Calculated properties

At the PBEsol on HSE06 geometries level, Zr on Al's site next to Zr on Al's site in wurtzite AlN (P63mc) (charge -1, spin 1/2, about Cs symmetry, nucleus: Al with 4 N at 1.87 to 1.89 Å, 2.82 Å from the atom with the most spin, mean of 2 alike) shows a quadrupole coupling constant C$_{Q}$(²⁷Al) of -3.35 MHz and a spin-up minus spin-down electron count in the atom's Voronoi cell of 0.043 electrons.

At the HSE level, C$_{Al}$-C$_{Al}$ in α-Al$_{2}$O$_{3}$ (charge +3, spin 1/2, about C1 symmetry, nucleus: Al with 6 O at 1.81 to 2.19 Å, 1.9 Å from the atom with the most spin) shows a quadrupole coupling constant C$_{Q}$(²⁷Al) of -5.43 MHz, a nuclear quadrupole coupling asymmetry η of 0.80, a spin-up minus spin-down electron count in the atom's Voronoi cell of -0.004 electrons, a s contribution to the site's PAW-sphere spin magnetisation of -0.002 electrons and a net p-electron spin within the atom's projector augmented-wave sphere of -0.004 electrons.

At the PBEsol on HSE06 geometries level, Al$_{C}$-Mg$_{C}$ in diamond (C) (charge +1, spin 1, about C3v symmetry, nucleus: Al with 9 C at 1.78 to 2.11 Å and 1 Mg at 2.12 Å, part of the defect, 3.63 Å from the atom with the most spin) shows a quadrupole coupling constant C$_{Q}$(²⁷Al) of 10.8 MHz and a spin-up minus spin-down electron count in the atom's Voronoi cell of 0.004 electrons.